DFT (PBE) gives O9Pb3Ti2Zr (space group P4mm) (+2.4% strain along [001], no Poisson relaxation) an average nearest-neighbour interatomic distance of 2.034 Å, a shortest bond length from Pb to its first coordination sphere of 2.491 Å and a maximum first-shell Pb–neighbour separation r_max of 2.509 Å.

MACE-MPA-0 (machine-learned potential) gives CaO6PbTi2 (space group P4mm) (uniaxially strained by +1.5% along [110]) a volume of 13.7 A^3/atom.

DFT (PBE) predicts that MgO2Zn (space group P3m1) has an electron band mass of 0.25 m₀.

LDA+SOC predicts that cubic perovskite sodium tantalum oxide (under 16 GPa) has a theoretical Eg^dir of 2.771 eV. In experiments on NaTaO3 (orthorhombic, Pnma) at ambient pressure, the band gap is 4.1 eV (direct).

LAK gives CdPbS2 (space group P4/mmm) (remark: doubtful: it includes the strain energy of another functional's geometry) an E_form of -0.30 eV per atom.

rev-vdW-DF2 predicts that Mo3Se8W (space group Pmm2) has a volume of 20.6 A^3/atom.

rev-vdW-DF2 predicts that NbSe8Sn3 (space group P-6m2) has a density of states N(E) averaged over approximately EF ± 0.4 eV of 0.504 states/eV per atom.

MACE-MPA-0 (machine-learned potential) predicts that PtSi4Ti3 (space group Pm) (uniaxially strained by -3% along [001]) has an E(ε) − E(0) of 2.781 meV atom⁻¹ and a uniaxial stress (tension positive) of -2.074 GPa.

DFT (PBEsol) predicts that NiZn (space group P-6m2) has a total DOS at the Fermi energy of 0.713 states/eV per atom.

r2SCAN meta-GGA gives TiRuP (space group P-62m) a density of states N(E) averaged over approximately EF ± 0.2 eV of 0.695 states/eV per atom.

r2SCAN meta-GGA predicts that HfZr3O8 (space group P-4m2) (-2% uniaxial strain along [001]) has a theoretical band gap Eg of 4.46 eV.

DFT (PBE) gives HfSe4Zr (space group Pc) (biaxially strained by +1% in the (010) plane) a maximum first-shell Zr–neighbour separation r_max of 2.874 Å and an out-of-plane strain ε⊥ for the (010) orientation of -0.643 %.

DFT (PBE) gives a free-standing 2D crystal of rhodium(IV) oxide (RhO2) a density of states N(E) averaged over approximately EF ± 0.2 eV of 0.990 states/eV per atom.

PET-OMAD-S+D3(BJ) (machine-learned potential) predicts that HfSSe (space group P3m1) has a volume of 21.4 A^3/atom.

AM05 gives titanium monocarbide (TiC) (space group Fm-3m) (constrained to the HfC lattice) a bulk elastic modulus of 101 GPa. Measurements on unstrained TiC (rock-salt, Fm-3m) find a bulk modulus of 242 GPa.

WC predicts that CrLi2Te2 (space group P-4m2) has a magnetic moment per atom of 0.80 μ_B/atom.